[DD-PBE0 on HSE06 geometries] 4H-silicon carbide, Si_C-Ti_Si associate, 4H polytype, charge +1, spin 1/2, on the quasi-cubic site of C and the quasi-cubic site of Si, about C3v symmetry, nucleus: Si with 4 C at 1.89 to 1.90 Å, 3.36 Å from the atom with the most spin: local spin population from Voronoi analysis = 0.002 electrons
[B3LYP-D4/C-PCM with no outer waters] water-solvated [Cu(C5H7O2)2(H2O)2] complex, octahedral, doublet, ligand bound by 4 carbonyl O; ligand, in any protonation state: acetylacetonate: Cu–O bond length to the ligand's carbonyl group = 1.966 Å, Cu–O(H2O) bond length = 2.551 Å